First-principles data

crystal, space group, functional, result
K2LaS4Cl, I-42d, r²SCAN, E_hull (compound itself excluded from the hull) 53 meV atom⁻¹
Fe3VO6, C2/c, r²SCAN+U, saturation magnetization 0.21 T